Task: estimate the LDA result for an Ir dopant on a Ge site (Ir_{Ge}) in germanium disulfide in #122 (1 of 10 replaced).
Answer: cell spin magnetic moment 0.997 μB and maximum site-projected spin moment 0.387 μB

Q: What does HSE06 give for IrCo7 in #225?
A: The density of electronic states g(E) within roughly 0.4 eV on either side of the Fermi level is 0.244 states/eV per atom, the spin polarization near the Fermi level is -37.59 % and the maximum site-projected spin moment is 2.121 μB.

Q: What does r2SCAN give for In4Al3P5Sb2 in Cm?
A: The formation energy per atom is -0.40 eV atom⁻¹.

Q: What does r2SCAN+D3(BJ) give for ordered AlAs0.5Sb0.5 in #26 (remark: doubtful: it includes the strain energy of another functional's geometry)?
A: The formation energy per atom is -0.37 eV atom⁻¹.

Task: estimate the r2SCAN+D3(BJ) result for Mo2WZrS6Te2 in Cm.
Answer: ρ_calc 6.072 g/cc, average nearest-neighbor distance 2.478 Å, cell parameter a 26.37 Å, b-axis lattice constant 3.347 Å, unit cell dimension c 5.811 Å and angle β between the conventional lattice vectors a and c 102.7 degrees

Q: What does vdW-DF give for AgZn4(101) surface in #139 (film thickness 8.2 Å) (remark: doubtful: it includes the strain energy of another functional's geometry)?
A: The surface formation energy is 0.95 J/m².

Task: estimate the PBEsol+DMFT result for a (001)-oriented film of Mg2Pd4Sn3 (approximately 9 Å in thickness, {0001}-oriented in the parent hexagonal frame, silicon in place of the outermost tin).
Answer: maximum long-time d-shell magnetic moment in the paramagnetic phase 0.000 μB, largest equal-time local magnetic moment of any d shell 0.651 μB and mass enhancement factor 1.004

Q: What does HSE06 give for Pd2AuAg2In2(100) surface in #12 (film thickness 4.6 Å)?
A: The computed E_gap is 0.00 eV.

Q: What does SevenNet-l3i5 (machine-learned potential) give for RbCuO2(100) surface in #63 (film thickness 12.1 Å)?
A: The surface formation energy is 0.21 J/m².

Task: estimate the PET-OMat-S (machine-learned potential) result for a Pb dopant on an Ag site (Pb_{Ag}) in RhAgF6 in #148 (1 of 4 replaced).
Answer: substitution energy -3.63 eV

Task: estimate the SevenNet-0 (machine-learned potential) result for neutral Sn on the Pd site (Sn_{Pd}) in PdCuSn in #139 (30-atom simulation cell, with respect to the elemental phases).
Answer: formation energy 1.21 eV

Task: estimate the mBEEF result for an Y dopant on a Sn site (Y_{Sn}) in manganese distannide in #140 (1 of 16 replaced) (remark: doubtful: it includes the strain energy of another functional's geometry).
Answer: substitution energy -1.31 eV

Q: What does LDA give for a neutral Si vacancy (site 7 of 14) in GeSi7 in R3m (48-atom cell, Ge-rich) (remark: doubtful: it includes the strain energy of another functional's geometry)?
A: The formation energy is 3.08 eV.

Q: What does r2SCAN-L give for a neutral P-site vacancy (V_{P}) in TaPO5 in #129 (28-atom simulation cell) (remark: doubtful: differences from other cells or methods may come from unequal k-meshes, smearings or other settings)?
A: The maximum site-projected spin moment is 0.934 μB.

Task: estimate the r2SCAN+D3(BJ) result for ordered Hf0.6Ti0.4S2 in #12.
Answer: formation energy per atom -1.76 eV atom⁻¹

Q: What does HISS give for BeZn3Te4(100) surface in #121 (film thickness 11.9 Å) (remark: doubtful: it includes the strain energy of another functional's geometry)?
A: The surface formation energy is 0.92 J/m².

Task: estimate the PBEsol+DMFT result for CaNi2P4 in #70.
Answer: maximum long-time d-shell magnetic moment in the paramagnetic phase 0.068 μB, largest equal-time local magnetic moment of any d shell 0.966 μB and mass enhancement factor 1.160

Q: What does r2SCAN give for a neutral Mg-site vacancy (V_{Mg}) in Mg3Zr in #194 (24-atom simulation cell)?
A: The density of electronic states g(E) within roughly 0.4 eV on either side of the Fermi level is 0.681 states/eV per atom.

Q: What does r2SCAN give for neutral Pd on the Mg site (Pd_{Mg}) (next to 4 Hf, 2 Mg and 8 Pd) in Mg3HfPd4 in #139 (32-atom simulation cell)?
A: The density of electronic states g(E) within roughly 0.4 eV on either side of the Fermi level is 0.516 states/eV per atom.

Task: estimate the r2SCAN result for KCNSe(010) surface in #57 (film thickness 13.4 Å).
Answer: ionization potential (IP) 5.83 eV

Q: What does PBEsol+DMFT give for Pb substituting for In in MnRh2In in Fm-3m (1 in 8) (remark: not the ground state)?
A: The maximum long-time d-shell magnetic moment in the paramagnetic phase is 4.032 μB and the largest equal-time local magnetic moment of any d shell is 4.128 μB.

Task: estimate the PBEsol+DMFT result for a S dopant on a Te site (S_{Te}) in V3Te2 in #139 (1 of 10 replaced).
Answer: maximum long-time d-shell magnetic moment in the paramagnetic phase 0.273 μB and largest equal-time local magnetic moment of any d shell 1.939 μB

Task: estimate the PBEsol result for a Mn dopant on a Ni site (Mn_{Ni}) in MgNiO2 in #47 (1 of 8 replaced).
Answer: substitution energy -1.32 eV

Q: What does HSE06 give for ScInAl2N4(010) surface in #12 (film thickness 6.1 Å)?
A: The EA is 3.22 eV.

Q: What does r2SCAN give for Pb substituting for Sb in CoNi2Sb in P4/mmm (1 in 8)?
A: The cell parameter a is 3.660 Å, the unit cell dimension c is 3.736 Å, the average distance from the impurity site to the 12 nearest atoms is 2.647 Å and the relative change in mean atomic volume is 0.793 %.

Q: What does PBEsol give for the (11-20) surface of Ti3AsSe3 in P63/m (9.8 Å film)?
A: The work function Φ is 4.36 eV.

Task: estimate the LDA result for neutral Ag on the Mo site (Ag_{Mo}) (site 3 of 3) in Mo5Ag in #12 (Ag-rich limit, 36-atom supercell) (remark: doubtful: it includes the strain energy of another functional's geometry).
Answer: formation energy 1.01 eV

Task: estimate the HSE06 result for the (010) surface of La2Ni2Ga in C2/c (11.0 Å film).
Answer: work function Φ 2.95 eV

Q: What does HISS give for Li2Cu2TiS4(001) surface in #121 (film thickness 22.5 Å) (remark: doubtful: it includes the strain energy of another functional's geometry)?
A: The surface formation energy is 0.40 J/m².

Q: What does PBEsol give for neutral interstitial Al (Al_{i}) in CdAl2S3Se in #1 (35-atom simulation cell)?
A: The cell spin magnetic moment is 1 μB and the maximum site-projected spin moment is 0.175 μB.

Q: What does r2SCAN give for a B dopant on a C site (B_{C}) in rubidium carbodiimide in #12 (1 of 7 replaced)?
A: The computed width of the largest electronic gap close to EF is 2.590 eV and the computed HOMO-LUMO energy gap ΔEHL is 0.821 eV.

Task: estimate the HISS+SOC result for ordered PbS0.75Se0.25(010) surface in #11 (film thickness 10.5 Å).
Answer: EA 3.95 eV